{"compound": "Ga4P3N", "space_group": "Cm", "method": "HSE06", "theoretical VBM–CBM gap [eV]": 0.31}
{"compound": "rhombohedral zinc hexafluorostannate (ZnSnF6)", "space_group": "R-3, no. 148", "method": "N12-SX", "theoretical VBM–CBM gap [eV]": 6.04}